{"compound": "tetragonal (P42/nmc) HfO2 with uncompensated O vacancies on 3.12% of the O sites", "system": "lattice-matched to the (111) plane of the polar phase at +2% biaxial strain, in its own lowest-energy orientation, Hf32O62 supercell", "method": "DFT-PBEsol", "remark": "the same calculation in r2SCAN+rVV10 missed its lab check; the tetragonal cell is distorted, and is tetragonal only on average", "orientationally averaged static dielectric constant, clamped cell": 38.3, "strain-clamped static relative permittivity normal to the film, c axis at about 55° to the normal": 32.1, "smallest eigenvalue of the static εr tensor at zero strain change": 20.3, "ε2^S (static, ε1^S ≤ ε2^S ≤ ε3^S, principal values)": 39.5, "highest principal static relative permittivity at constant strain": 55.0}
{"compound": "TiO2 in its rutile form", "system": "monodomain I-4 phase under (001) epitaxial strain of +2%, referred to ideal rutile axes a ≤ b, fixed-strain response at 0 K", "method": "DFT (LDA)", "remark": "the same calculation in r2SCAN+rVV10 missed its lab check; its symmetry isn't settled; undoped rutile TiO2 comes out much too soft", "isotropic average of the static dielectric tensor": 256, "static dielectric constant perpendicular to the film": 394, "static dielectric constant along a": 187, "b-axis static dielectric constant": 187, "c-axis static κ": 394}
{"compound": "germanium-doped ZrO2 in the polar Pca2_1 phase, Ge on 6.25% of cation sites", "system": "film orientation (001), 0% biaxial strain, Zr30Ge2O64 simulation cell, one quasi-random structure", "method": "r²SCAN+rVV10", "remark": "not checked against measurements", "orientationally averaged static dielectric constant, clamped cell": 26.9, "static dielectric constant normal to the film at fixed strain": 31.1, "ε∞ (mean)": 4.99, "static k value along the long a-axis at fixed strain": 20.3, "low-frequency dielectric constant along [010], clamped cell": 29.1, "εc at fixed strain (static, polar axis)": 31.1}
{"compound": "polar orthorhombic (Pca21) Hf0.5Zr0.5O2 with Nd on 18.8% of the cation sites and compensating vacancies on 4.69% of the O sites", "system": "relaxed lattice parameters and positions (zero stress), one Hf13Zr13Nd6O61 SQS, no configurational averaging", "method": "DFT-r2SCAN", "remark": "the polar phase is strongly distorted", "orientationally averaged static dielectric constant, clamped cell": 25.9, "static k value along the long a-axis at fixed strain": 23.2, "low-frequency dielectric constant along [010], clamped cell": 26.4, "εc at fixed strain (static, polar axis)": 28.1}
{"compound": "HfO2:Ca (3.12 cat%) in the monoclinic P21/c phase with compensating V_O on 1.56% of sites", "system": "epitaxially strained to the (111) plane of the polar phase at +2% biaxial strain, in its own lowest-energy orientation, single Hf31CaO63 SQS", "method": "DFT (LDA)", "remark": "not checked against measurements", "orientationally averaged static dielectric constant, clamped cell": 18.2, "strain-clamped static relative permittivity normal to the film, long axis at about 55° and twofold axis at about 55° to the normal, which lies in the obtuse angle": 19.1, "ε∞ (mean)": 5.07, "smallest eigenvalue of the static εr tensor at zero strain change": 15.3, "ε2^S (static, ε1^S ≤ ε2^S ≤ ε3^S, principal values)": 19.3, "highest principal static relative permittivity at constant strain": 19.8}
{"compound": "8-formula-unit SrHfO3 perovskite supercell with 1 Ta substituted for Hf and 1 N for O", "system": "minimum-energy configuration among those sampled, fully optimized, P1 symmetry, a ≤ b ≤ c in pseudocubic notation, monodomain, clamped-cell response at 0 K", "method": "DFT-PBEsol", "remark": "the same calculation in r2SCAN+rVV10 missed its lab check; the cell is polar, so this may be a frozen ferroelectric's response", "isotropic average of the static dielectric tensor": 33.6, "static dielectric constant along a": 34.8, "b-axis static dielectric constant": 32.9, "c-axis static κ": 33.1}
{"compound": "polar orthorhombic (Pca21) ZrO2 with La on 12.5% of the cation sites and compensating vacancies on 3.12% of the O sites", "system": "film orientation (001), 0% biaxial strain, Zr28La4O62 simulation cell, one quasi-random structure", "method": "DFT-PBEsol", "remark": "not checked against measurements; the polar phase is strongly distorted", "orientationally averaged static dielectric constant, clamped cell": 32.1, "static dielectric constant normal to the film at fixed strain": 38.3, "ε∞ (mean)": 5.39, "static k value along the long a-axis at fixed strain": 25.0, "low-frequency dielectric constant along [010], clamped cell": 32.9, "εc at fixed strain (static, polar axis)": 38.3}
{"compound": "rutile TiO2 with 2 Ba for Ti and 2 O vacancies in 8 formula units", "system": "lowest arrangement found, stress-free, space group Ima2, the ideal rutile cell's axes a ≤ b, single domain at 0 K and fixed strain", "method": "DFT-PBEsol", "remark": "the same calculation in r2SCAN+rVV10 missed its lab check; the rutile cell is probably only metastable; the rutile cell is partly reconstructed; functionals give different space groups; undoped rutile TiO2 comes out much too soft", "isotropic average of the static dielectric tensor": 17.9, "static dielectric constant along a": 16.5, "b-axis static dielectric constant": 16.5, "c-axis static κ": 20.9}
{"compound": "monoclinic (P21/c) Hf0.5Zr0.5O2 with Sn on 18.8% of the cation sites", "system": "stress-free, one quasi-random Hf13Zr13Sn6O64 cell", "method": "DFT-HSE06", "orientationally averaged static dielectric constant, clamped cell": 18.6, "smallest eigenvalue of the static εr tensor at zero strain change": 15.0, "ε2^S (static, ε1^S ≤ ε2^S ≤ ε3^S, principal values)": 19.0, "highest principal static relative permittivity at constant strain": 22.0}
{"compound": "anatase TiO2 with 1 Be for Ti and 1 W for Ti in 8 formula units", "system": "lowest arrangement found, stress-free, space group P1, the ideal anatase cell's axes a ≤ b, single domain at 0 K and fixed strain", "method": "r²SCAN+rVV10 with PBEsol's Born charges and ε∞", "remark": "this method missed its lab check; the cell is polar, so this may be a frozen ferroelectric's response", "isotropic average of the static dielectric tensor": 36.0, "static dielectric constant along a": 43.7, "b-axis static dielectric constant": 41.0, "c-axis static κ": 23.2}
{"compound": "anatase TiO2:Al,Mo (2 Al and 1 Mo at Ti sites, 8-formula-unit cell)", "system": "most stable configuration found, fully relaxed cell, monoclinic Cm, parent anatase axes with a ≤ b, monodomain, constant strain, T = 0 K", "method": "r²SCAN+rVV10 with PBEsol's Born charges and ε∞", "remark": "this method missed its lab check", "isotropic average of the static dielectric tensor": 32.2, "static dielectric constant along a": 34.4, "b-axis static dielectric constant": 38.7, "c-axis static κ": 23.5}
{"compound": "tetragonal (P42/nmc) phase of ZrO2 doped with Ca on 3.12% of cation sites, with 1.56% of the O sites vacant for charge compensation", "system": "epitaxially strained to the (001) plane of the polar phase at -2% biaxial strain, in its own lowest-energy orientation, single Zr31CaO63 SQS", "method": "DFT-PBEsol", "remark": "the same calculation in r2SCAN+rVV10 missed its lab check", "orientationally averaged static dielectric constant, clamped cell": 39.9, "clamped out-of-plane static dielectric constant with the c axis lying in the film plane": 53.1, "smallest eigenvalue of the static εr tensor at zero strain change": 21.0, "ε2^S (static, ε1^S ≤ ε2^S ≤ ε3^S, principal values)": 45.1, "highest principal static relative permittivity at constant strain": 53.7}
{"compound": "tetragonal (P42/nmc) ZrO2 with Si on 6.25% of the cation sites", "system": "clamped to the polar phase's (111) plane at -2% biaxial strain, in its own lowest orientation, one quasi-random Zr30Si2O64 cell", "method": "r²SCAN+rVV10", "remark": "this method missed its lab check; functionals disagree widely", "orientationally averaged static dielectric constant, clamped cell": 75.9, "strain-clamped static relative permittivity normal to the film, c axis at about 55° to the normal": 112.3, "smallest eigenvalue of the static εr tensor at zero strain change": 19.5, "ε2^S (static, ε1^S ≤ ε2^S ≤ ε3^S, principal values)": 37.3, "highest principal static relative permittivity at constant strain": 170.9}
{"compound": "tetragonal ZrO2 in P42/nmc with Al at 12.5% and Ge at 6.25% of the cation sites and O vacancies at 3.12% of the O sites for charge neutrality", "system": "relaxed lattice parameters and positions (zero stress), one Zr26Al4Ge2O62 SQS, no configurational averaging", "method": "r²SCAN+rVV10", "remark": "this method missed its lab check; the tetragonal cell is distorted, and is tetragonal only on average", "orientationally averaged static dielectric constant, clamped cell": 25.0, "smallest eigenvalue of the static εr tensor at zero strain change": 19.8, "ε2^S (static, ε1^S ≤ ε2^S ≤ ε3^S, principal values)": 24.9, "highest principal static relative permittivity at constant strain": 30.2}
{"compound": "t-phase Hf0.5Zr0.5O2 (P42/nmc) doped with 12.5% V (cation-site basis) and 6.25% N (anion-site basis)", "system": "relaxed lattice parameters and positions (zero stress), one Hf14Zr14V4O60N4 SQS, no configurational averaging", "method": "r²SCAN+rVV10", "remark": "this method missed its lab check; the tetragonal cell is distorted, and is tetragonal only on average", "orientationally averaged static dielectric constant, clamped cell": 37.1, "smallest eigenvalue of the static εr tensor at zero strain change": 20.5, "ε2^S (static, ε1^S ≤ ε2^S ≤ ε3^S, principal values)": 42.1, "highest principal static relative permittivity at constant strain": 48.8}
{"compound": "polar orthorhombic (Pca2_1) HfO2, Ce on 12.5% of cation sites, dopants filling adjacent cation planes in turn, planes normal to the polar phase's c axis", "system": "relaxed lattice, Hf28Ce4O64 simulation cell", "method": "DFT (LDA)", "orientationally averaged static dielectric constant, clamped cell": 24.1, "static k value along the long a-axis at fixed strain": 21.5, "low-frequency dielectric constant along [010], clamped cell": 25.5, "εc at fixed strain (static, polar axis)": 25.4}
{"compound": "polar orthorhombic (Pca21) Hf0.5Zr0.5O2 with Ge on 6.25% of the cation sites", "system": "(111) film at 0% biaxial strain, one quasi-random Hf15Zr15Ge2O64 cell", "method": "DFT-PBEsol", "remark": "not checked against measurements", "orientationally averaged static dielectric constant, clamped cell": 25.3, "static dielectric constant normal to the film at fixed strain": 26.1, "ε∞ (mean)": 5.28, "static k value along the long a-axis at fixed strain": 20.7, "low-frequency dielectric constant along [010], clamped cell": 27.9, "εc at fixed strain (static, polar axis)": 27.2}
{"compound": "polar orthorhombic (space group No. 29) HfO2 co-substituted with La (3.12% of cation sites) and Al (3.12% of cation sites) plus compensating O-site vacancies (1.56% of O sites)", "system": "relaxed lattice parameters and positions (zero stress), one Hf30LaAlO63 SQS, no configurational averaging", "method": "DFT (LDA)", "orientationally averaged static dielectric constant, clamped cell": 21.5, "static k value along the long a-axis at fixed strain": 19.7, "low-frequency dielectric constant along [010], clamped cell": 22.6, "εc at fixed strain (static, polar axis)": 22.1}
{"compound": "polar orthorhombic (Pca21) ZrO2 with In on 6.25% of the cation sites and compensating vacancies on 1.56% of the O sites", "system": "film orientation (001), 0% biaxial strain, Zr30In2O63 simulation cell, one quasi-random structure", "method": "DFT-PBEsol", "remark": "not checked against measurements", "orientationally averaged static dielectric constant, clamped cell": 25.9, "static dielectric constant normal to the film at fixed strain": 28.0, "ε∞ (mean)": 5.46, "static k value along the long a-axis at fixed strain": 22.1, "low-frequency dielectric constant along [010], clamped cell": 27.7, "εc at fixed strain (static, polar axis)": 28.0}
{"compound": "monoclinic (P21/c) ZrO2 with Gd on 6.25% and Si on 3.12% of cation sites and compensating vacancies on 1.56% of O sites", "system": "relaxed lattice parameters and positions (zero stress), one Zr29Gd2SiO63 SQS, no configurational averaging", "method": "DFT-r2SCAN", "orientationally averaged static dielectric constant, clamped cell": 20.0, "smallest eigenvalue of the static εr tensor at zero strain change": 17.1, "ε2^S (static, ε1^S ≤ ε2^S ≤ ε3^S, principal values)": 20.0, "highest principal static relative permittivity at constant strain": 22.7}
{"compound": "tetragonal (P42/nmc) Hf0.5Zr0.5O2 with Tm on 18.8% of the cation sites and compensating vacancies on 4.69% of the O sites", "system": "stress-free, one quasi-random Hf13Zr13Tm6O61 cell", "method": "DFT-r2SCAN", "remark": "the same calculation in r2SCAN+rVV10 missed its lab check; nearer to cubic than to tetragonal", "orientationally averaged static dielectric constant, clamped cell": 34.8, "smallest eigenvalue of the static εr tensor at zero strain change": 28.9, "ε2^S (static, ε1^S ≤ ε2^S ≤ ε3^S, principal values)": 32.7, "highest principal static relative permittivity at constant strain": 42.8}
{"compound": "monoclinic (P21/c) HfO2 with Al on 6.25% of the cation sites and compensating vacancies on 1.56% of the O sites", "system": "clamped to the polar phase's (111) plane at -1% biaxial strain, in its own lowest orientation, one quasi-random Hf30Al2O63 cell", "method": "DFT-r2SCAN", "remark": "not checked against measurements; the monoclinic phase is strongly distorted", "orientationally averaged static dielectric constant, clamped cell": 23.2, "static permittivity normal to the film at fixed strain, with its long axis at about 55° to the film's normal, its twofold axis at about 55° to the film's normal and the normal within its acute angle": 21.2, "ε∞ (mean)": 4.46, "smallest eigenvalue of the static εr tensor at zero strain change": 15.6, "ε2^S (static, ε1^S ≤ ε2^S ≤ ε3^S, principal values)": 23.0, "highest principal static relative permittivity at constant strain": 31.1}
{"compound": "polar orthorhombic (Pca21) ZrO2 with Sr on 3.12% of the cation sites and compensating vacancies on 1.56% of the O sites", "system": "film orientation (111), -2% biaxial strain, Zr31SrO63 simulation cell, one quasi-random structure", "method": "DFT-r2SCAN", "remark": "not checked against measurements", "orientationally averaged static dielectric constant, clamped cell": 24.9, "static dielectric constant normal to the film at fixed strain": 26.8, "ε∞ (mean)": 4.98, "static k value along the long a-axis at fixed strain": 21.1, "low-frequency dielectric constant along [010], clamped cell": 25.4, "εc at fixed strain (static, polar axis)": 28.3}
{"compound": "monoclinic P21/c HfO2 co-doped with In (6.25%) and Ta (6.25%) on the cation sublattice", "system": "relaxed lattice parameters and positions (zero stress), one Hf28In2Ta2O64 SQS, no configurational averaging", "method": "DFT (LDA)", "orientationally averaged static dielectric constant, clamped cell": 18.0, "smallest eigenvalue of the static εr tensor at zero strain change": 14.6, "ε2^S (static, ε1^S ≤ ε2^S ≤ ε3^S, principal values)": 18.8, "highest principal static relative permittivity at constant strain": 20.6}